low-density a-InGaZnO4 (ρ = 4.75 g/cm³), O atom (neighbours Zn at 1.94 Å (which has 4 O), Zn at 1.95 Å (4 O), In at 2.03 Å (5 O); 2.83 Å from the defect) at an O vacancy holding one H (charge -1; as H on metal; the missing O was bonded to 1 In, 1 Ga and 1 Zn; nearest metals Zn at 1.6 Å, Ga at 2.0 Å, In at 2.5 Å, Ga at 3.2 Å and Zn at 3.7 Å) | r2SCAN ΔSCF (remark: not checked against measurements; a learned potential made the glass; metals trap two of the electrons, and in HSE06 such forms are almost never as stable as charge +1; without the cell's charged background, about 0.2 eV higher per unit of positive charge) | ΔBE(O 1s) relative to the O mean in the defect-free film: -0.96 eV
gaseous SiMe2(iPr), name: isopropyldimethylsilicon | r2SCAN-D4//ωB97X-D3(BJ) (remark: this method's mean absolute error is over its lab check's limit) | EA_adiab: 0.83 eV
Mg–I pair (neutral atoms, isolated), lowest-energy electronic solution found, head-on encounter, energy as E_CM | scalar-relativistic PBE0 (remark: not checked against measurements) | classical turning point at 1000 eV: 0.535 Å | classical turning point at 3000 eV: 0.3588 Å
elementary step Ru(C2H5)(CO)2* + * → Ru(CO)2* + C2H5* on Ru(10-11) | harmonic transition-state theory on r2SCAN+rVV10//rev-vdW-DF2 (remark: the same calculation in rev-vdW-DF2 missed its lab check on barriers; the barrier may be far too high, as the path may not begin at the reactant's lowest pose) | log10 of the forward rate coefficient in s⁻¹ at 200 °C: 7.5 | log10 of the forward rate coefficient in s⁻¹ at 300 °C: 8.5 | log10 of the forward rate coefficient in s⁻¹ at 400 °C: 9.3 | log10(k_rev/s⁻¹) at 300 °C, per site at unit coverages: 5.5